BLYP run on CuAu-ordered Ga2SbAs (remark: doubtful: it includes the strain energy of another functional's geometry) finished: energy of mixing ΔE_mix (reference states: GaSb and GaAs, both in space group F-43m) = 29.59 meV/atom